Computed values

Task: estimate the DFT (r2SCAN) result for a neutral N antisite on the C site (N_C) in TaTi2C2N [#164] (24-atom cell).
Answer: mean outward shift of the defect site's first shell of neighbours 0.019 Å and largest shift of a host atom 0.022 Å

Task: estimate the DFT (r2SCAN) result for a neutral Pd vacancy (V_Pd) (site 2 of 5) in Pd12Ti3Y [#123] (32-atom cell).
Answer: mean outward shift of the defect site's first shell of neighbours -0.050 Å and largest shift of a host atom 0.083 Å